crystal & space group & method & total magnetic moment per atom [Bohr magnetons per atom] \\
\hline
MgCuZn$_{3}$ & Fm$\bar{3}$m, No. 225 & DFT (r2SCAN) & 0.00 \\
Ba$_{2}$MoN$_{3}$ & Cmce, No. 64 & DFT (r2SCAN) & 0.00 \\
PoTeSe & P2$_{1}$/m, No. 11 & rev-vdW-DF2 & 0.00 \\
CuAuGeSe$_{3}$ & Pna2$_{1}$, No. 33 & r2SCAN+rVV10 & 0.00 \\